Computed values

## amorphous Al2O3 with 7.2 OH per nm², full inhibitor layer of benzoic acid (bound by PhCOOH + OH* → C7H5O2* + H2O), 1.11 nm² cell, 4.5 molecules per nm²
r²SCAN+rVV10 results
remark: one patch of a glass that a learned potential made; the slab has a lower form
mean O-Al bond length to the surface: 1.95 Å
mean Bader charge of the largest adsorbed fragment of a molecule: -0.88 e
difference in cell dipole moment, inhibited minus uninhibited surface (positive if its positive end points outward): 0.91 e Å